Calculated properties

Formula & Symmetry & System & Theory & Remark & Total-energy difference E − E_I4/mcm [meV/atom] \\
\hline
CdI2-type SiS$_{2}$ & - & - & HSE06+D3(BJ) & doubtful: it includes the strain energy of another functional's geometry & 18.78 \\
Zr$_{2}$Si & P6$_{3}$/mmc & - & SevenNet-l3i5 (machine-learned potential) & - & 148.1 \\
ordered In$_{0.5}$Al$_{0.5}$Te & Pnma & - & TM & doubtful: it includes the strain energy of another functional's geometry & 86.89 \\
Hf$_{2}$Si & P$\bar{6}$2m & - & RPA@r²SCAN & - & 74.73 \\
cubic BaZrO$_{3}$ & - & started as P4/mbm & rSCAN & doubtful: it includes the strain energy of another functional's geometry & -3.14 \\
Al$_{2}$Cu & I4$_{1}$/amd & - & EAM (force field) & - & 49.88 \\
FeGe$_{2}$ & P4$_{2}$/mnm & - & HSE06 & doubtful: it includes the strain energy of another functional's geometry & 221.7 \\
ordered In$_{0.5}$Al$_{0.5}$S & Pnma & - & PET-OMAD-S (machine-learned potential) & doubtful: it includes the strain energy of another functional's geometry & 110.0 \\
SnSe$_{2}$ & P6$_{3}$/mmc & - & RPA@r²SCAN & - & 99.54 \\
CoSi$_{2}$ & P6/mmm & - & PET-OMat-S (machine-learned potential) & - & 654.3 \\